Computed values

r²SCAN gives Pa2Co6B (Fm-3m) (remark: the magnetic order is undecided) a net magnetization of 0.1 μ_B/atom. r²SCAN gives TlTiSbO6 (P312) a r2SCAN phonon thermal conductivity in the a direction at 300 K from Boltzmann transport theory of 6.72 W m-1 K-1, a phonon thermal conductivity along b at 300 K from r²SCAN Boltzmann transport calculations of 6.72 W m-1 K-1, a lattice thermal conductivity along the c axis at 300 K (BTE, r2SCAN) of 6.10 W m-1 K-1, a phonon mean free path at which the normalized cumulative κL reaches 0.5 (BTE with r2SCAN, T = 300 K) of 35.8 nm, an average lattice thermal conductivity κL at 300 K without isotope scattering (Boltzmann transport equation, r2SCAN) of 6.53 W m-1 K-1 and a four-phonon contribution to the total scattering rate of heat-carrying phonons at 300 K (BTE, r2SCAN) of 4.9 %. r²SCAN predicts that Fe7Co (Im-3m) has an average volume per atom of 12 Å³/atom. r²SCAN predicts that the (102) surface of ZrTi2Sb (P42/mmc) has a work function φ of 3.8 eV. r2SCAN+U, from the elastic constants predicts that GdCuW2O8 (P-1) has a polycrystalline longitudinal sound velocity of 4.50 km/s, a transverse elastic wave velocity vt of the polycrystalline material of 2.32 km/s and a Debye temperature (TD) derived from the elastic tensor of 330 K. Boltzmann equation in the hybrid HSE06 gives CuIn2AsTe2 (I-4m2) an off-diagonal share of the lattice thermal conductivity at 300 K in an HSE06 BTE calculation of 0.83 %, a lattice thermal conductivity anisotropy ratio κ_max/κ_min at 300 K (BTE, HSE06) of 1.53, a lowest principal lattice thermal conductivity κ_lat at T = 300 K with the HSE06 hybrid functional of 5.93 W m-1 K-1, a mean relative phonon linewidth at 300 K (BTE, HSE06) of 1.36 % and an average κL at 300 K (HSE06, BTE) of 8.04 W m-1 K-1. r²SCAN gives PaHfCo2 (P21/m) a bulk modulus of 159 GPa. r²SCAN predicts that Sc6RuTe2 (P-62m) has a formation enthalpy of -0.8 eV/atom.